Calculated properties

Compound	Space group	Functional	Result
CsLi$_2$FeF$_6$	Immm	r²SCAN+U	formation energy -2.94 eV/atom
K2OsCOBr5	Pnma	r²SCAN+rVV10	computed energy band gap 0.98 eV
Ta$_3$C$_2$	Cmcm	r²SCAN	mean atomic volume 12.4 Å³ per atom
Na$_3$Cd$_2$IrO$_6$	C2/m	GGA-PBE	maximum local magnetic moment 0.83 Bohr magnetons; magnetization 0.00 T; absolute value of the spin polarization at E$_F$ 0.0 %; energetic preference for ferromagnetism over the lowest-lying alternative ordering -10 meV per magnetic atom